DFT results

Crystal; Symmetry; System; Functional; Remark; Result
Mo(C6H6)2 adsorbed on Si(100)-(2×1), with one OH and one H on each dimer, and every OH on the same side of the row; -; coverage 0.85 per nm², intact; r2SCAN+rVV10; the surface is metastable, as it has a lower form; largest change in Mo–C bond distance upon adsorption 0.041 Å
ZrO2 on Al2O3 (both amorphous); -; "O atom (bonded to 4 Zr at 2.08 to 2.36 Å; 2.3 Å from the defect's centre; 5.9 Å into the amorphous ZrO2 from the interface) at an O vacancy (charge 0; 5.6 Å into the amorphous ZrO2 from the interface) in a stack"; HSE06; one small model of the interface; IAO atomic charge of oxygen in the electronic ground state -0.76 e
clean GaAs(110) (ε∥ = −1.5%); -; "reaction Ga(CH3)3(g) → Ga(CH3)2* + CH3* (dissociative adsorption; Ga(CH3)2 goes to the As atom and CH3 to the Ga atom) at two bonded surface atoms (bare Ga and bare As), 1.31 nm² cell"; HSE06-D3(BJ)//r2SCAN+rVV10; not checked against measurements; "E_ads before reaction (negative = bound) -1.14 eV; product energy referenced to the separated reactants -1.60 eV"
Si2N2O; Cmc21; vanadium substituting for Si, net spin 1 μB at charge 0 and 2 μB at charge -1; r²SCAN; such values missed their lab check; "Franck–Condon relaxation energy in charge state 0 after a vertical transition from charge state -1 0.86 eV; Huang–Rhys factor S for relaxation in charge state 0 from the geometry of charge state -1 14; effective phonon energy at charge 0, 0/-1 configuration coordinate 52 meV; Franck–Condon relaxation energy in charge state -1 after a vertical transition from charge state 0 0.87 eV; Huang–Rhys factor S for relaxation in charge state -1 from the geometry of charge state 0 14; effective phonon energy at charge -1, 0/-1 configuration coordinate 51 meV"
(0001)-cut slab of B4 (wurtzite, P63mc) GaN with 6 cationic layers and vacuum on both sides; -; 2×2 cell, with 4 × (F⁻ added on the positive face and H⁺ added on the negative face) per 35 Å² cell; r2SCAN+rVV10; "not checked against measurements; the relaxation didn't fully converge; unsure, as the film's gap is nearly or fully closed in r2SCAN+rVV10; sensitive to the arrangement of H"; vacuum level offset ΔE_vac (positive polar face minus negative polar face) 6.13 eV
first transition state in the aqueous cleavage of the Si-H bond of Si(SiH3)3-H (a cluster model of silicon) by HF2⁻; -; "no further explicit waters, etchant at 1 mol/L, associative path; at this point: Si-F forms"; B3LYP-D4/C-PCM; -; "silicon–hydrogen separation along the bond to the leaving group 1.502 Å; magnitude of the imaginary wavenumber 344 cm⁻¹; interatomic distance r(Si-F) for the developing bond 1.783 Å; angle between the forming bond and the leaving-group bond 90 °"
pristine (10-10) facet of β-phase Si3N4; -; "C atom (in C2H5Zn; bonded to 3 H and C) of reacted ZnEt2 (split into C2H5Zn (on N) and C2H5 (on Si)), coverage 0.76 per nm²"; HSE06 ΔSCF on r2SCAN+rVV10 geometries; "its lab check passed, but had no case like this; other products may be lower"; C 1s BE (vs. E_vac of the adsorbate-free surface, one-point calibration to experiment) 289.89 eV
SiH3(NMe2) adsorbed on bare IrO2(110); -; coverage 0.83 per nm², intact; r2SCAN+rVV10; "partly dissociated, with a bond stretched by over 18%; the thin slab distorts; at best metastable, as a reacted form is lower in r2SCAN+rVV10"; "shortest bond from adsorbate Si to surface Ir 2.46 Å; shortest bond from adsorbate N to surface Ir 2.14 Å; shortest bond from adsorbate H to surface Ir 1.61 Å; largest change in Si–H bond distance upon adsorption 0.297 Å; largest change in Si–N bond distance upon adsorption 0.127 Å; largest change in C–N bond distance upon adsorption 0.045 Å"
amorphous In-Ga mixed oxide with a molar In-to-Ga ratio of 3:1; -; "O atom (of a hydroxyl; neighbours In at 2.24 Å (which has 6 O), In at 2.40 Å (6 O), In at 2.47 Å (6 O); H at 0.977 Å; 0.98 Å from the defect) at interstitial H (charge +1; as a hydroxyl; nearest metals In at 2.4 Å, In at 2.6 Å, In at 2.6 Å, In at 2.8 Å and In at 2.9 Å)"; HSE06 ΔSCF on r2SCAN geometries; "a learned potential made the glass; without the cell's charged background, about 0.2 eV higher per unit of positive charge"; oxygen 1s core-level binding energy minus its mean value in the film without defects 1.29 eV
MgZnSe2; P-4m2; Na substituting for Zn (Na_Zn), an ordered alloy; DD-RSH-CAM; -; "minimum Na–Se interatomic distance in charge state +2 2.60 Å; Na displacement from the ideal lattice site, charge state +2 0.96 Å; minimum Na–Se interatomic distance in charge state +1 2.59 Å; Na displacement from the ideal lattice site, charge state +1 0.77 Å; minimum Na–Se interatomic distance in charge state -1 2.68 Å; Na displacement from the ideal lattice site, charge state -1 0.02 Å"
amorphous Ga-Zn mixed oxide with a molar Ga-to-Zn ratio of 2:1; -; hydroxyl's O at interstitial H (charge +1); r2SCAN with a full core hole; "such values missed their lab check; a learned potential made the glass; some sites include a lasting rearrangement of the glass"; "photon energy at which the O K-edge absorption cross-section rises to 0.25 Mb (mean of 32 sites, 1 eV broadening, calibrated on the experimental ZnO peak) 533.97 eV; min E_onset of the O K edge (32 sites, σ_abs = 0.25 Mb, broadening 1 eV, aligned to exp. ZnO peak) 533.21 eV; upper end of the range of oxygen K-edge onsets across 32 sites (defined at 0.25 Mb, 1 eV spectral broadening, energy axis calibrated with the measured ZnO peak) 534.69 eV; standard deviation (1σ) of the O K-edge absorption onset over 32 sites 0.35 eV; mean O K-edge NEXAFS onset of the 12 sites having 2 Ga as bonded neighbours (threshold of 0.25 Mb, spectra broadened by 1 eV and calibrated to the experimental peak of ZnO) 534.04 eV; average O K-edge XAS onset for the 10 atoms with 1 Ga and 1 Zn nearest neighbors (σ_abs = 0.25 Mb, 1 eV broadening, calibrated against the measured peak of ZnO) 533.82 eV"
O vacancy near the interfaces of HfO2 over SiO2 on Si(001); -; 2.3 Å into the amorphous SiO2 from interface 3, the second interface of SiO2 with HfO2, at a site bonded to 2 Si; HSE06; one site in one model; "net spin polarization N↑ − N↓ in charge state +2 0.00 μ_B; d_min(Si–Si) across the vacancy, q = +2 6.15 Å"
otherwise clean 2×2 reconstruction of the GaAs(111)A face; -; reaction Cl* → Cl(g) (desorption of a radical) at a surface Ga atom, a neighbouring As bears nothing, 1.66 nm² cell; r2SCAN+rVV10; not checked against measurements; reaction energy for desorption 3.02 eV
amorphous Ga-Zn mixed oxide with a molar Ga-to-Zn ratio of 1:5; -; "O atom (bonded to 1 Ga and 3 Zn; 3.14 Å from the defect) at an O vacancy holding one H (charge -1; as H on metal; the missing O was bonded to 4 Zn; nearest metals Zn at 1.9 Å, Zn at 2.0 Å, Zn at 2.1 Å, Zn at 2.2 Å and Zn at 3.4 Å)"; r²SCAN; "not checked against measurements; a learned potential made the glass; it may ionize in a larger cell; metals trap two of the electrons, and in HSE06 such forms are almost never as stable as charge +1; without the cell's charged background, about 0.2 eV higher per unit of positive charge; with the core hole its sign may differ"; "initial-state O 1s binding energy relative to the average for oxygen in the defect-free film 0.13 eV; initial-state ΔBE(O 1s) vs. the same atom without the defect 0.06 eV"
reaction Rh(acac)(CO)2* → Rh(CO)2* + acac* on Rh(211) precovered with 1.7 acac per nm²; -; 1.78 nm² cell, acac: acetylacetonate; harmonic transition-state theory on RPBE//rev-vdW-DF2; "any barrier to entering the layer is left out; may be too fast, as any rise to the separated fragments isn't counted"; log10 of the probability of reaction per impinging gas molecule at 300 °C, provided the layer does not block it -14.4
amorphous Ga-Zn mixed oxide with a molar Ga-to-Zn ratio of 5:1; -; "O atom (bonded to 3 Ga and 1 Zn; 3.63 Å from the defect) at an O vacancy (charge 0; the missing O was bonded to 3 Ga; nearest metals Ga at 1.5 Å, Ga at 1.6 Å, Ga at 2.2 Å, Ga at 3.1 Å and Zn at 3.5 Å)"; LAK on r2SCAN geometries; "such values missed their lab check; a learned potential made the glass"; ¹⁷O quadrupole coupling constant (C_Q) -1.53 MHz
quartz (SiO2); P3221; C–Zr defect pair (C_Si–Zr_Si), charge -1, spin 1/2, about C1 symmetry, nucleus: O with 1 C at 1.31 Å and 1 Zr at 2.00 Å, 1.31 Å from the atom with the most spin; PBEsol on HSE06 geometries; a lower, rearranged state exists; "isotropic ¹⁷O HFCC -68.4 MHz; electron–nuclear dipolar coupling constant T for ¹⁷O (A∥ = A_iso + 2T) -16.1 MHz; ¹⁷O NQCC -7.14 MHz; net spin within the atom's Voronoi cell 0.102 electrons"
gas-phase ion-pair formation e⁻ + PdH(hfac) → Pd(hfac)⁺ + H⁻ + e⁻; -; hfac: hexafluoroacetylacetonato; PBE0-D3(BJ)//ωB97X-D3(BJ); not checked against measurements; thermochemical onset at 0 K 10.15 eV
amorphous In-Ga mixed oxide with a molar In-to-Ga ratio of 2:1; -; "In atom (bonded to 5 O and 1 H; to 6 O without the defect; 1.90 Å from the defect) at interstitial H (charge -1; as H on metal; nearest metals Ga at 1.7 Å, In at 1.9 Å, Ga at 3.0 Å, In at 3.2 Å and In at 3.4 Å)"; LAK on r2SCAN geometries; "such values missed their lab check, which had only other elements; a learned potential made the glass; the structure isn't a minimum in HSE06; usually not the lowest form at this charge"; ¹¹⁵In quadrupolar coupling constant C_Q -171 MHz
corundum (Al2O3); -; Mo at an interstitial site (Mo_i), charge +2, spin 1, about S6 symmetry, nucleus: O with 4 Al at 1.89 to 2.13 Å and 1 Mo at 2.07 Å, 2.07 Å from the atom with the most spin, mean of 6 alike; DD-PBE0 on HSE06 geometries; -; "isotropic ¹⁷O HFCC 0.06 MHz; electron–nuclear dipolar coupling constant T for ¹⁷O (A∥ = A_iso + 2T) -2.33 MHz; ¹⁷O NQCC 1.44 MHz; net spin within the atom's Voronoi cell 0.065 electrons"
O vacancy defect near the interface of an amorphous SiO2 film with a β-Ga2O3(-201) substrate; -; 1.0 Å into the β-Ga2O3 from interface 1; HISS; "one site in one model; shallow levels aren't counted"; equilibrium charge state for EF at EV of β-Ga2O3 2 e
Ga-site W near the a-Al2O3/a-InGaZnO4 interface; -; 0.6 Å into the amorphous InGaZnO4 from interface 2, at a site bonded to 5 O; HSE06; "one site in one model; one charge is only metastable; the glass itself may hold the carrier; an unsure charge correction; includes rebonding"; "E − EV of amorphous InGaZnO4 for the vertical +1 → +2 transition 0.66 eV; E_relax after vertical transition (+1 → +2) 2.64 eV; offset ΔQ of the potential energy minima in the configuration coordinate diagram, +2/+1 16.9 amu^½ Å"
amorphous-phase In2O3; -; "In atom (bonded to 5 O; 3.86 Å from the defect) at interstitial H (charge -1; as H on metal; nearest metals In at 1.9 Å, In at 2.0 Å, In at 2.8 Å, In at 3.3 Å and In at 3.6 Å)"; HSE06 on r2SCAN geometries; "such values missed their lab check, which had only other elements; a learned potential made the glass; usually not the lowest form at this charge"; ¹¹⁵In quadrupolar coupling constant C_Q 98 MHz
the gas-phase ligand exchange TiH2I2 + SiH4 → TiH3I + SiH3I; -; -; ωB97X-D3(BJ); -; "Ti-H bond length in the first product (bond formed by the reaction) 1.68 Å; Mayer's bond order for the new titanium-hydrogen bond in the first-listed product 0.97; Hirshfeld stockholder charge on the first product's titanium atom 0.46 e; Si–I internuclear separation for the new bond in the second-listed product 2.42 Å; Mayer bond order of the new Si-I bond in the second product 1.14; Hirshfeld partial charge q(Si) in the second product 0.28 e"